HSE06+D3(BJ) gives S substituting for P in AsP [R-3m] (1 in 26) (remark: doubtful: it includes the strain energy of another functional's geometry) a substitution energy of 1.06 eV.
HSE06+D3(BJ) gives Ta3MoS7Se [R3m] a DOS within ~0.4 eV of EF of 0.422 states/eV per atom.